Computed values

Within Boltzmann equation in r²SCAN, with As's mass set to 31, InMg2AsN4 (Pmn21, #31) (temperature: 300, mass of: As, mass: 31.0) is found to have a r2SCAN Boltzmann-transport lattice thermal conductivity κ_lat at 300 K, averaged over x, y and z, with the mass of one element artificially changed of 35.19 W/(m K), a largest principal value of the r2SCAN BTE lattice thermal conductivity tensor at 300 K with the mass of one element artificially altered of 37.94 W/(m K), a lowest directional κ_L at 300 K (r2SCAN, phonon BTE, mass of one element altered) of 30.00 W/(m K), a lattice thermal conductivity anisotropy κ_max/κ_min at 300 K with one element's mass changed (BTE, r2SCAN) of 1.26, an isotopically pure average lattice thermal conductivity at 300 K (r2SCAN, BTE, one element's mass changed) of 35.95 W/(m K) and a r²SCAN BTE mode-averaged phonon linewidth normalized by frequency at 300 K with mass substitution on one element of 0.50 %.

GaMg2AsN4 (Pmn21, #31) (temperature: 300, mass of: Ga, mass: 114.8) was studied in Boltzmann equation in r²SCAN, with Ga's mass set to 114.8, where its r2SCAN Boltzmann-transport lattice thermal conductivity κ_lat at 300 K, averaged over x, y and z, with the mass of one element artificially changed equals 49.05 W/(m K), its largest principal value of the r2SCAN BTE lattice thermal conductivity tensor at 300 K with the mass of one element artificially altered equals 54.66 W/(m K), its lowest directional κ_L at 300 K (r2SCAN, phonon BTE, mass of one element altered) equals 38.03 W/(m K), its lattice thermal conductivity anisotropy κ_max/κ_min at 300 K with one element's mass changed (BTE, r2SCAN) equals 1.44, its isotopically pure average lattice thermal conductivity at 300 K (r2SCAN, BTE, one element's mass changed) equals 51.29 W/(m K) and its r²SCAN BTE mode-averaged phonon linewidth normalized by frequency at 300 K with mass substitution on one element equals 0.53 %.

Within Boltzmann equation in r²SCAN+rVV10, with P's mass set to 74.9, ordered In0.75Ga0.25P (P-43m, #215) (temperature: 300, mass of: P, mass: 74.9) is found to have a r2SCAN Boltzmann-transport lattice thermal conductivity κ_lat at 300 K, averaged over x, y and z, with the mass of one element artificially changed of 23.22 W/(m K), a largest principal value of the r2SCAN BTE lattice thermal conductivity tensor at 300 K with the mass of one element artificially altered of 23.22 W/(m K), a lowest directional κ_L at 300 K (r2SCAN, phonon BTE, mass of one element altered) of 23.22 W/(m K), a lattice thermal conductivity anisotropy κ_max/κ_min at 300 K with one element's mass changed (BTE, r2SCAN) of 1.00, an isotopically pure average lattice thermal conductivity at 300 K (r2SCAN, BTE, one element's mass changed) of 23.28 W/(m K) and a r²SCAN BTE mode-averaged phonon linewidth normalized by frequency at 300 K with mass substitution on one element of 0.78 %.

Within Boltzmann equation in r²SCAN, with Zn's mass set to 227, SnZn2SiSb4 (I-4, #82) (temperature: 300, mass of: Zn, mass: 227.0) is found to have a r2SCAN Boltzmann-transport lattice thermal conductivity κ_lat at 300 K, averaged over x, y and z, with the mass of one element artificially changed of 6.29 W/(m K), a largest principal value of the r2SCAN BTE lattice thermal conductivity tensor at 300 K with the mass of one element artificially altered of 6.38 W/(m K), a lowest directional κ_L at 300 K (r2SCAN, phonon BTE, mass of one element altered) of 6.11 W/(m K), a lattice thermal conductivity anisotropy κ_max/κ_min at 300 K with one element's mass changed (BTE, r2SCAN) of 1.04, an isotopically pure average lattice thermal conductivity at 300 K (r2SCAN, BTE, one element's mass changed) of 6.46 W/(m K) and a r²SCAN BTE mode-averaged phonon linewidth normalized by frequency at 300 K with mass substitution on one element of 1.10 %.